Computed values

| Compound | Symmetry | Case | Functional | Result |
|---|---|---|---|---|
| AlIn5N3P3 | P3m1 | - | PET-OMAD-S (machine-learned potential) | modulus of rigidity (Hill average) 36.19 GPa; VRH Young's modulus 95.77 GPa; elastic tensor component C11 137.8 GPa; elastic tensor component C12 63.89 GPa; elastic tensor component C13 59.75 GPa; elastic tensor component C33 173.1 GPa |
| InPd | Cmcm | - | PET-MAD-S 1.6 (machine-learned potential) | modulus of rigidity (Hill average) 19.88 GPa; VRH Young's modulus 56.08 GPa; Hill-averaged Poisson ratio 0.410; v_L (polycrystal) 3.788 km/s; polycrystalline transverse sound velocity 1.477 km/s; Debye temperature Θ_D from the average sound velocity 183.2 K |
| Ta2Mo2S5Te3 | P3m1 | - | rVV10 | modulus of rigidity (Hill average) 26.44 GPa; VRH Young's modulus 67.38 GPa; elastic tensor component C11 148.2 GPa; elastic tensor component C12 42.31 GPa; elastic tensor component C13 14.51 GPa; elastic tensor component C33 60.91 GPa |
| RuCuSr3O6 | C2/c | - | PET-OMat-S (machine-learned potential) | modulus of rigidity (Hill average) 46.17 GPa; VRH Young's modulus 119.7 GPa; Hill-averaged Poisson ratio 0.296; v_L (polycrystal) 5.335 km/s; polycrystalline transverse sound velocity 2.870 km/s; Debye temperature Θ_D from the average sound velocity 394.9 K |
| Y4SiGeTe2 | Cmmm | - | PET-OMat-S (machine-learned potential) | modulus of rigidity (Hill average) 33.97 GPa; VRH Young's modulus 86.81 GPa; Hill-averaged Poisson ratio 0.278; v_L (polycrystal) 4.516 km/s; polycrystalline transverse sound velocity 2.506 km/s; Debye temperature Θ_D from the average sound velocity 276.0 K |
| Ga3AlBAs5 | R3m | on the lattice of Ga3AlBP5 | PBEsol | modulus of rigidity (Hill average) 47.47 GPa; VRH Young's modulus 126.7 GPa; elastic tensor component C11 192.4 GPa; elastic tensor component C12 87.93 GPa; elastic tensor component C13 87.28 GPa |
| Rh3Pt2Co2 | R3m | - | MACE-MPA-0 (machine-learned potential) | modulus of rigidity (Hill average) 108.1 GPa; VRH Young's modulus 281.8 GPa; elastic tensor component C11 422.0 GPa; elastic tensor component C12 171.6 GPa; elastic tensor component C13 144.3 GPa; elastic tensor component C33 387.6 GPa |
| LiCs2SbCl6 | Fm-3m | - | r2SCAN | modulus of rigidity (Hill average) 12.72 GPa; VRH Young's modulus 32.36 GPa; elastic tensor component C11 38.49 GPa; elastic tensor component C12 16.24 GPa; elastic tensor component C44 13.91 GPa |